Computed values

At the r2SCAN level, a single phosphorus impurity atom in Ir₂Si (Pnma, #62) (remark: it replaces Si; with a chemical potential of -1.7 eV for the replaced atom) shows a heat of solution from its element of -0.69 eV.
At the r2SCAN level, a single antimony impurity atom in Al₂Ge₂Sr₃ (Immm, #71) (remark: it replaces Ge; with a chemical potential of -1.37 eV for the replaced atom) shows a heat of solution from its element of -1.85 eV.
According to r2SCAN, a single strontium impurity atom in eta2-AlCu (remark: it replaces Al; with a chemical potential of -0.26 eV for the replaced atom) has a heat of solution from its element of 1.57 eV.
According to r2SCAN, a single platinum impurity atom in C40 tantalum disilicide (P6₂22, #180) (remark: it replaces Si; with a chemical potential of -0.22 eV for the replaced atom) has a heat of solution from its element of 0.30 eV.
According to r2SCAN+rVV10, a single strontium impurity atom in 1T-vanadium diselenide (remark: it replaces Se; with a chemical potential of -0.01 eV for the replaced atom) has a heat of solution from its element of -3.11 eV.
At the r2SCAN level, a single silicon impurity atom in Mn₇Pd₉ (I4/mmm, #139) (remark: it replaces Mn; with a chemical potential of -0.88 eV for the replaced atom) shows a heat of solution from its element of -1.39 eV.
According to r2SCAN, a single magnesium impurity atom in Cr₃NNb₃ (Fd3̄m, #227) (remark: it replaces Nb; with a chemical potential of 0.0 eV for the replaced atom) has a heat of solution from its element of 1.15 eV.
At the r2SCAN level, a single antimony impurity atom in LuPt₂Si (Pnma, #62) (remark: it replaces Si; with a chemical potential of -1.17 eV for the replaced atom) shows a heat of solution from its element of 0.42 eV.
At the r2SCAN level, a dilute Si solute in NiPtZn3Sn2 (P63/mmc) (remark: it replaces Zn; with a chemical potential of -0.17 eV for the replaced atom) shows a heat of solution from its element of -0.07 eV.
At the r2SCAN level, a single nickel impurity atom in CsCl-type CoFe (remark: it replaces Co; with a chemical potential of -0.33 eV for the replaced atom) shows a heat of solution from its element of 0.22 eV.
At the r2SCAN level, a single iron impurity atom in dicobalt silicide (Pnma, #62) (remark: it replaces Co; with a chemical potential of 0.0 eV for the replaced atom) shows a heat of solution from its element of -0.02 eV.
At the r2SCAN level, a single tellurium impurity atom in Ga₃Ti₂Zr₃ (P6₃/mcm, #193) (remark: it replaces Ga; with a chemical potential of -1.44 eV for the replaced atom) shows a heat of solution from its element of -2.45 eV.
At the r2SCAN level, a single strontium impurity atom in MoRu₃ (P6̄m2, #187) (remark: it replaces Ru; with a chemical potential of -0.04 eV for the replaced atom) shows a heat of solution from its element of 3.81 eV.
According to r2SCAN, a single silicon impurity atom in yttrium hexaboride (Pm3̄m, #221) (remark: it replaces Y; with a chemical potential of -3.23 eV for the replaced atom) has a heat of solution from its element of 2.32 eV.
According to r2SCAN, a dilute O solute on B's site in Mg2CoIr5B2 (P4/mbm) (remark: with a chemical potential of -1.11 eV for the replaced atom) has a heat of solution from its element of 0.99 eV.
According to r2SCAN, a single molybdenum impurity atom in B1 yttrium arsenide (remark: it replaces Y; with a chemical potential of -3.63 eV for the replaced atom) has a heat of solution from its element of 0.95 eV.
According to r2SCAN, a single copper impurity atom in Cu3Au-type Pt₃Ti (remark: it replaces Ti; with a chemical potential of -3.2 eV for the replaced atom) has a heat of solution from its element of -1.30 eV.
According to r2SCAN+rVV10, a single copper impurity atom in Nb₂PdS₆ (C2/m, #12) (remark: it replaces Pd; with a chemical potential of -0.91 eV for the replaced atom) has a heat of solution from its element of 0.07 eV.
At the r2SCAN level, a dilute Hf solute on Cr's site in Cr2B (I4/mcm) (remark: with a chemical potential of 0.0 eV for the replaced atom) shows a heat of solution from its element of 1.12 eV.
According to r2SCAN, a single tellurium impurity atom in CsCl-type AlSc (remark: it replaces Al; with a chemical potential of -0.76 eV for the replaced atom) has a heat of solution from its element of -0.03 eV.
At the r2SCAN level, a single copper impurity atom in InSc₃ (Pm3̄m, #221) (remark: it replaces In; with a chemical potential of -1.46 eV for the replaced atom) shows a heat of solution from its element of 0.38 eV.
According to r2SCAN, a single rhodium impurity atom in Hf₂PdSb₃ (P4̄m2, #115) (remark: it replaces Pd; with a chemical potential of -1.09 eV for the replaced atom) has a heat of solution from its element of -0.89 eV.
At the r2SCAN level, a dilute V solute in Zr3Al3C5 (P63/mmc) (remark: it replaces Al; with a chemical potential of -0.5 eV for the replaced atom) shows a heat of solution from its element of 0.00 eV.
According to r2SCAN, a single iron impurity atom in Cu₃Mn (Pm3̄m, #221) (remark: it replaces Cu; with a chemical potential of 0.0 eV for the replaced atom) has a heat of solution from its element of 0.37 eV.